Simulation summary

At the r²SCAN level, Hf<sub>4</sub>MoPd<sub>3</sub> in P4/mmm, no. 123 shows an energy of formation of -0.51 eV/atom.

According to HSE, C<sub>24</sub>H<sub>20</sub>Cl<sub>2</sub>CuN<sub>4</sub>O<sub>4</sub> in P-1, no. 2 has a computed least direct gap of 3.10 eV.